Simulation summary

[rev-vdW-DF2] Hf2Pt4Se8TeS3 in P1 (remark: doubtful: the cell and its end members may not have kept one structure): excess enthalpy over a mechanical mixture of Cm HfPt2Se4Te2 and Cm HfPt2Se4S2 = 33.50 meV per atom